Calculated properties

[GAM] Ca3Cu2 in P4/mbm, Y substituting for Ca (6-fold site), 1 in 18: density of states within about 0.4 eV of the Fermi energy = 0.709 states/eV per atom
[SOGGA11] ScNi3B2 in Imma, neutral Ni-on-Sc antisite defect (NiSc), supercell of 36 atoms: density of states within about 0.4 eV of the Fermi energy = 0.494 states/eV per atom
[HSEsol] Mg3Zn4S5Se2 in R3m, neutral Mg self-interstitial (Mg_i), supercell of 42 atoms: theoretical max. energy gap near EF = 1.721 eV, theoretical E_gap (HOMO-LUMO) = 1.721 eV
[TASK] ordered Mg0.5Zn0.5Se in Cmmm: electron band mass = 0.24 m₀
[vdW-DF2] SrAgCu2Sb2 in P-3m1, In atom occupying a Sb lattice site (InSb), 1-in-8 replacement: density of states within about 0.4 eV of the Fermi energy = 0.351 states/eV per atom
[hybrid DFT (HSE06)] rutile-type ruthenia, Ca atom occupying a Ru lattice site (CaRu), 1-in-8 replacement (remark: doubtful: the result may owe much to the strain of another method's geometry): density of states within about 0.4 eV of the Fermi energy = 0.317 states/eV per atom
[DFT (r2SCAN)] Mg2PdZn5 in I4/mmm: a-axis length = 5.494 Å, unit-cell edge length c = 8.067 Å
[DFT (r2SCAN)] zinc aluminate spinel in Fd-3m, H atom occupying an O lattice site (HO), 1-in-16 replacement: substitutional energy = 7.76 eV